Task: estimate the rev-vdW-DF2 result for the reaction Al(acac)* → Al* + acac* on Al/Co-terminated CoAl(110) (acac: acetylacetonate) (remark: this method puts whole depositions too far uphill).
Answer: ΔE of reaction with adsorbates at infinite separation 0.86 eV

Q: What does B3LYP-D4/C-PCM give for the second intermediate in the aqueous cleavage of the Ge-Si bond of GeH2(OH)-SiH3 (a cluster model of SiGe) by OH⁻ (3 further explicit waters, etchant at 1 mol/L, associative path; at this point: with the bond broken and a new group on the center)?
A: The interatomic distance r(Ge-Si) for the bond to the departing group is 4.440 angstrom.

Task: estimate the r²SCAN result for a Ga atom (bonded to 4 O; 2.70 Å from the defect) at an O vacancy (charge +2; the missing O was bonded to 1 In and 2 Ga; nearest metals In at 2.0 Å, Ga at 2.6 Å, Ga at 2.7 Å, Zn at 3.1 Å and Zn at 3.3 Å) in a-In–Ga–Zn–O with cation ratio In:Ga:Zn = 2:1:1 (remark: such values missed their lab check; a learned potential made the glass).
Answer: quadrupole interaction constant C_Q of the ⁷¹Ga nucleus 15.8 MHz and quadrupole asymmetry parameter η 0.69

Q: What does HSE06 (relaxed in HSE06) + transition-state theory with r²SCAN prefactors give for amorphous indium gallium zinc oxide (In:Ga:Zn = 3:2:1 in atomic ratio) with interstitial hydrogen (174-atom sample no. 6) (remark: a learned potential made the glass; the activation energy is too high, to judge by measurements)?
A: The Ea of defect diffusion in charge state +1, 100–400 °C is 1.22 eV and the log10 of the Arrhenius prefactor of the diffusivity in cm²/s for charge +1 between 100 and 400 °C is -1.5.

Q: What does rev-vdW-DF2 give for the RhCl(CO)2* fragmentation step giving RhCl(CO)* + CO* on an Rh(211) slab (remark: this method puts whole depositions too far uphill)?
A: The ΔE of reaction with adsorbates at infinite separation is -0.51 eV.

Q: What does rev-vdW-DF2//r²SCAN+rVV10 give for Cl adsorbed on clean Al(110), coverage 1.1 nm⁻² (0.90 nm² cell) (remark: r2SCAN+rVV10 missed its lab check on level shifts)?
A: The work function is 4.76 eV and the work function shift with respect to the unmodified surface is 0.50 eV.

Task: estimate the r²SCAN+rVV10 result for a surface Pt atom (bonded to 9 Pt, and to 2 C of the adsorbate; 0.2 Å above the adsorbate-free surface's top heavy atom; one of 2 alike) beside the adsorbed product of the step RuCp2 → Ru(C5H5)* + C5H5* on clean Pt(111) (coverage 0.94 per nm²) (remark: the program warned about the relaxation's electronic state; the product may have lower forms).
Answer: minimum bond distance r_min(Pt–Pt) 2.75 angstrom, longest Pt–Pt bond 2.94 angstrom, shortest Pt(surface)–C(adsorbate) bond length 2.18 angstrom and max. Pt-C bond length (substrate-adsorbate) 2.19 angstrom

Q: What does HSE06 on r²SCAN geometries give for a Zn atom (bonded to 4 O; 2.15 Å from the defect) at an O vacancy (charge +2; the missing O was bonded to 1 In, 1 Ga and 2 Zn; nearest metals Ga at 2.0 Å, Zn at 2.1 Å, Zn at 2.6 Å, In at 2.7 Å and Zn at 3.2 Å) in a-In–Ga–Zn–O with cation ratio In:Ga:Zn = 1:1:4 (remark: such values missed their lab check; a learned potential made the glass; includes a lasting rearrangement of the glass)?
A: The zinc-67 quadrupolar coupling C_Q is 35.8 MHz.